DFT results

When the nearest metal to an H on metal at interstitial H (charge -1) in amorphous InGaZnO4 of low density (5.53 g/cm³) is calculated with DFT-r2SCAN (remark: such values missed their lab check, which had only other elements; a learned potential made the glass; some sites include a lasting rearrangement of the glass; most sites probably have a lower form), the mean absolute ¹¹⁵In NQCC (C_Q) for 9 sites occupied by In is 229 MHz, the min abs(C_Q) for ¹¹⁵In over 9 sites where that atom is In is 108 MHz, the highest absolute value of C_Q(¹¹⁵In) across 9 sites occupied by indium is 508 MHz, the ¹¹⁵In C_Q magnitude std. dev. (1σ, 9 In sites) is 159 MHz, the size of the quadrupole coupling C_Q of ¹¹⁵In (mean over the 5 sites where it's bonded to 4 O and 1 H) is 294 MHz and the size of the quadrupole coupling C_Q of ¹¹⁵In (mean over the 4 sites where it's bonded to 5 O and 1 H) is 149 MHz.